Calculated properties

intermetallic PdNiAu6 in I4/mmm, tetragonal, (100) face, slab thickness = 4.0 Å
functional: HISS
remark: doubtful
spin polarisation in the vicinity of the Fermi level: 3.00 %

cobalt hafnium germanide Co2Hf3Ge4 in C2/m, monoclinic, Ga(Ge) (3-fold site), 1 out of 16
functional: HSE12
spin polarisation in the vicinity of the Fermi level: 10.02 %
maximum site-projected spin moment: 1.746 Bohr magnetons

intermetallic Fe3GaAl2 in P4/mmm, tetragonal, Co(Fe) (14-fold site), 1 out of 12
functional: DFT-r2SCAN
remark: doubtful: the average over energy may be far from the value at the Fermi level itself, and can even change the other way
spin polarisation in the vicinity of the Fermi level: -43.18 %

intermetallic Ti2Pd2In, (100) film, thickness ≈ 11 Å, indices referred to the ordered cell, Pt substituted for the outermost Pd
functional: DFT-HSE06
spin polarisation in the vicinity of the Fermi level: 14.56 %
maximum site-projected spin moment: 1.101 Bohr magnetons

Mo2V2S3Se5 in Pm, Nb substituting for Mo (next to 4 S and 2 Se), 1 in 4
functional: DFT-r2SCAN
spin polarisation in the vicinity of the Fermi level: -20.25 %
maximum site-projected spin moment: 0.910 Bohr magnetons

Sc5CoAg4 in P4/mmm, (110) surface, 6.9 Å film
functional: DFT-r2SCAN
remark: doubtful
spin polarisation in the vicinity of the Fermi level: 17.52 %

cerium yttrium sulfide CeY3S6 in P21/m, monoclinic, (010) face, slab thickness = 7.8 Å
functional: DFT-PBEsol
remark: doubtful: differences from other cells or methods may come from unequal k-meshes, smearings or other settings
spin polarisation in the vicinity of the Fermi level: 95.74 %

Cr8N in P42/mnm, neutral Cr vacancy (14-fold site), 36-atom cell
functional: r2SCAN+rVV10
remark: doubtful
spin polarisation in the vicinity of the Fermi level: -12.49 %
total spin magnetic moment of the cell: 3.522 Bohr magnetons
maximum site-projected spin moment: 2.266 Bohr magnetons